According to r2SCAN+rVV10, a Cl atom (bonded to Hf of the surface) of the adsorbed product of the step SiCl3* → SiCl2* + Cl* (earlier: Si2Cl6 dissociates at its bond to SiCl3; SiCl3 = trichlorosilyl) on bare m-HfO₂(-111) surface (adsorbate coverage of 0.76 per nm²) (remark: the product may have lower forms) has a Cl–Hf bond length to the surface of 2.46 Å and a height relative to the topmost heavy atom of the surface before adsorption of 1.1 Å.